When H at an interstitial site complexed with a B dopant on a Be site in wurtzite BeO (charge -2, atom: Be with 3 O at 1.56 to 1.71 Å, 1 B at 1.85 Å and 1 Be at 2.09 Å, 1.9 Å from the defect) is calculated with r²SCAN ΔSCF (remark: such values missed their lab check, which had only other elements; functionals differ on Be's initial-state shifts), the initial-state contribution to the Be 1s core-level shift relative to the perfect crystal is -2.83 eV and the core-hole screening component of the beryllium 1s XPS chemical shift vs. the defect-free crystal is -0.45 eV.